- rhombohedral CrGaB2O6 (R-3, rhombohedral), point defect V_B⁰, relative to the pure elements, supercell of 40 atoms: DFT (r2SCAN) formation energy 8.67 eV
- MnSn4Te4Se (I4): DFT (PBEsol) magnetic moment 0.50 μB/atom